Simulation summary

crystal & space group & case & method & result \\
\hline
TiVN₂ & Pmm2, No. 25 & +1% biaxial strain in the (010) plane & GFN1-xTB (tight binding) & average volume per atom 8.8 Å^3/atom \\
HgCd₂Zn₂S₅ & R3m, No. 160 & +3% biaxial strain in the (0001) plane & CHGNet 0.3.0 (machine-learned potential) & energy relative to the unstrained structure 6.517 meV atom⁻¹; average in-plane normal stress (+ tensile, − compressive) 1.439 GPa \\